monoclinic nickel diphosphide, (100) plane strained biaxially by +0.8% | PBEsol (remark: doubtful: the gap is so narrow that the bands may be inverted) | electron effective mass: 0.08 m₀
Sr2TiHfO6 in I4/m | PBEsol (remark: doubtful) | electron effective mass: 0.77 m₀
ilmenite magnesium metastannate | revPBE | electron effective mass: 0.27 m₀
hexagonal Ba₃SrTa₂O₉ in P6₃/mmc, #194 | SCAN (remark: doubtful) | electron effective mass: 1.25 m₀